Computed values

Q: What does r2SCAN+SOC give for the (010) surface of W2Si (#70) (8.4 Å thin film)?
A: The calculated band gap is 0.00 eV.

Task: estimate the PBEsol+DMFT result for Ni2AgAl3 (P4/mmm).
Answer: calculated band gap 0.00 eV